Simulation summary

Q: What does r2SCAN with independent particles and HSE06's gap, where absorption reaches 1 per μm give for tetragonal CaSiN2 (calcium silicon nitride) in I-42d (gap: HSE06, wavelength: 589, thickness: 500) (remark: by direct transitions alone, 0.18 eV above the indirect gap)?
A: The photon energy at which the absorption coefficient reaches 1 μm⁻¹ is 5.58 eV.

Q: What does r2SCAN+D4 with independent particles and HSE06's gap, where absorption reaches 1 per μm give for AcTeBr in Pnma (gap: HSE06, wavelength: 589, thickness: 500)?
A: The photon energy at which the absorption coefficient reaches 1 μm⁻¹ is 2.55 eV.

Q: What does r2SCAN+D4 with independent particles and HSE06's gap, where absorption reaches 1 per μm give for LuSBr in Pmmn (gap: HSE06, wavelength: 589, thickness: 500)?
A: The photon energy at which the absorption coefficient reaches 1 μm⁻¹ is 4.49 eV.

Task: estimate the r2SCAN with independent particles and r2SCAN's gap, where absorption reaches 1 per μm result for trigonal Ag2PdCl6 in P-31m (gap: own, wavelength: 1100, thickness: 500) (remark: by direct transitions alone, 0.32 eV above the indirect gap).
Answer: photon energy at which the absorption coefficient reaches 1 μm⁻¹ 0.71 eV

Task: estimate the r2SCAN+rVV10 with independent particles and HSE06's gap, where absorption reaches 1 per μm result for orthorhombic PbSnO2 in Pmma (gap: HSE06, wavelength: 808, thickness: 500).
Answer: photon energy at which the absorption coefficient reaches 1 μm⁻¹ 0.98 eV